At the hybrid DFT (HSE06) level, Cd on Bi's site in Aurivillius-phase SrBi2Ta2O9 (Cmc21) (remark: this charge state isn't settled) shows a distance between Cd and its nearest neighbor O in the +1 charge state of 2.19 Å, a Cd off-site displacement, q = +1 of 0.22 Å, a distance between Cd and its nearest neighbor O in the -1 charge state of 2.25 Å and a Cd off-site displacement, q = -1 of 0.14 Å.
At the DD-RSH-CAM level, Cd on Zr's site in ZrO2 (Pca21) (remark: this charge state isn't settled) shows a distance between Cd and its nearest neighbor O in the -2 charge state of 2.16 Å and a Cd off-site displacement, q = -2 of 0.07 Å.